Simulation summary

1. gaseous Se(iPr)2, name: diisopropylselenium: ωB97M-V without VV10//ωB97X-D3(BJ) dipole moment μ 1.55 D